DFT results

Compound & Symmetry & System & Method & Remark & Result \\
\hline
PtTe & R-3m & - & r2SCAN+D4 & - & bulk modulus 65 GPa \\
Mg4AuSn & Pnma & - & G₀W₀@r2SCAN & - & lifetime of electrons at 2 eV by G0W0 11.0 fs; inelastic mean free path of electrons at 2 eV by G0W0 7.5 nm; inelastic mean free path of electrons at 5 eV by G0W0 1.6 nm; lifetime of holes at 2 eV by G0W0 5.7 fs; inelastic mean free path of holes at 2 eV by G0W0 3.7 nm \\
LaAg2Sb2 & No. 129 & (001)-oriented surface & r2SCAN+rVV10 & - & surface energy 0.7 J/m² \\
Mg30ZnNiO32 & No. 123 & temperature: 300, mass of: Zn, mass: 118.7 & Boltzmann equation in r2SCAN+U, with Zn's mass set to 118.7 & without scattering by spins & lattice thermal conductivity along b at 300 K by the Boltzmann equation in r2SCAN+U, with one element's mass changed 26.14 W/(m K); lattice thermal conductivity along c at 300 K by the Boltzmann equation in r2SCAN+U, with one element's mass changed 25.99 W/(m K) \\